DFT results

| crystal | space group | functional | calculated bandgap energy [eV] |
|---|---|---|---|
| NbIO4F2 | No. 1 | HSE06+D3(BJ) | 4.7 |